Compound, Space group, Case, Theory, Remark, Result
In2AsP, P4/mmm, 3 + 3 superlattice, hybrid DFT (HSE06), doubtful: it includes the strain energy of another functional's geometry, formation energy -0.04 eV/atom
Hf4Co2NiPd, Pmm2, 2 + 2 superlattice, DFT (r2SCAN), -, volume 16.3 Å³/atom
In2O, -, "sheet, two layers, parallel, In over O", r2SCAN+D3(BJ), -, lattice constant a 3.176 Å; mean distance to the nearest neighbour 2.412 Å; height between the outermost atoms 9.934 Å; spacing of the two layers' centres 6.801 Å
Sc4AuAg2Cd, R-3m, -, optPBE-vdW, -, computed band gap 0.00 eV
LiHg₂InS₄, I4̄, -, DFT (LDA), doubtful: it includes the strain energy of another functional's geometry, formation energy -0.63 eV/atom
Y6HfTiO2, Pmma, 2 + 2 superlattice, DFT (PBEsol), -, density of states within about 0.4 eV of the Fermi level 1.160 states/eV per atom
TaMoCu₃Ni₃, P3m1, 2/2 superlattice, EAM (force field), -, volume 12.3 Å³/atom
BaAgS2, Cmcm, -, DFT (r2SCAN), -, density of states within about 0.4 eV of the Fermi level 0.382 states/eV per atom
TaTiNb4Mo6, Cmmm, 2 + 2 superlattice, DFT (PBEsol), -, formation energy -0.13 eV/atom
PdPtAuZn, P4/mmm, 1/1 superlattice, DFT (r2SCAN), -, density 15.32 g/cm³; mean distance to the nearest neighbour 2.757 Å; lattice constant a 4.000 Å; lattice constant c 7.642 Å; mean distance from Pd to its 12 nearest neighbours 2.781 Å; mean distance from Pt to its 12 nearest neighbours 2.792 Å
Ga₂AsP, Pmc2₁, 1/1 superlattice, DFT (PBEsol), -, electron effective mass 0.15 m_e
AgAuF4, Pmmm, 1 + 1 superlattice, SCAN+rVV10, doubtful: it includes the strain energy of another functional's geometry, formation energy -1.07 eV/atom
AuIn₂Sn₂Sb, P2/m, 1/1 superlattice, DFT (r2SCAN), -, volume 27.8 Å³/atom
VZnAl₂, I4̄m2, -, DFT (PBEsol), -, density of states within about 0.4 eV of the Fermi level 0.590 states/eV per atom
USTe, P4/nmm, -, DFT (PBEsol), -, density of states within about 0.4 eV of the Fermi level 2.073 states/eV per atom; spin polarisation near the Fermi level 94.46 %; largest spin moment on one atom 2.035 μB
AgAuAl₂, P1̄, 2/2 superlattice, hybrid DFT (HSE06), -, formation energy -0.23 eV/atom